crystal	space group	system	method	result	observed
YbLuGa4	P-3m1	-	r2SCAN	mass density 8.94 g/cm³; energy relative to the most stable decomposition products 27 meV/atom; cohesive energy 3.58 eV per atom; DOS at EF 0.49 per eV per atom	-
Cl12 Fe3 Tl4	C2/m	-	r2SCAN+U+rVV10	mass density 5.06 g/cm³	-
C1 Ca1 O3	P212121	-	r2SCAN	mass density 2.73 g/cm³; energy relative to the most stable decomposition products 9 meV/atom; cohesive energy 6.07 eV per atom	C1 Ca1 O3 (R-3c): cohesive energy 2849.3 kJ/mol (298.15 K, enthalpy of atomisation at 298 K); C1 Ca1 O3 (calcite, R-3c): density 2.71 g/cm³ (298 K)
CrO3	Ama2	-	r2SCAN	mass density 2.82 g/cm³; cohesive energy 4.64 eV per atom	density 2.8 g/cm³, cohesive energy 4.4911 eV per atom (rhombic, 0 K)
Co1 Cs3 S3	C2/m	-	r2SCAN	mass density 3.78 g/cm³; energy relative to the most stable decomposition products 7 meV/atom; cohesive energy 3.30 eV per atom	-
LiNd	Pm-3m	-	r2SCAN	mass density 4.42 g/cm³; DOS at EF 1.066 per eV per atom	-
Er1 Ir2 Si1	I41/amd	spin-unpolarized	PBE	mass density 13.47 g/cm³; DOS at EF 0.38 per eV per atom	-
As1 Ga1 Mn3	P4/nmm	-	PBE	mass density 7.43 g/cm³; energy relative to the most stable decomposition products 39 meV/atom; cohesive energy 3.58 eV per atom; DOS at EF 0.58 per eV per atom	-
Li1 O6 Pb2 Rb3	C2/m	-	r2SCAN+rVV10	mass density 6.83 g/cm³; energy relative to the most stable decomposition products 14 meV/atom; cohesive energy 3.73 eV per atom	-
CsGeBr3	R3m	-	vdW-DF-cx	mass density 2.28 g/cm³; energy relative to the most stable decomposition products 167 meV/atom	-
Ge1 O4 Si1	P3121	-	PBE	mass density 3.31 g/cm³; energy relative to the most stable decomposition products 23 meV/atom; cohesive energy 5.63 eV per atom	-
EuReMnB6	Imm2	-	PBE	mass density 8.69 g/cm³; energy relative to the most stable decomposition products 18 meV/atom; cohesive energy 6.13 eV per atom; DOS at EF 0.39 per eV per atom	-